DFT results

- ZnGeN2 in R-3m, Mg substituting for Zn, 1 in 7: optB88-vdW computed largest energy gap near the Fermi level 0.932 eV, computed HOMO-LUMO gap 0.932 eV; vs observed: undoped ZnGeN2 (Pna21): band gap 3.3 eV (approximate value)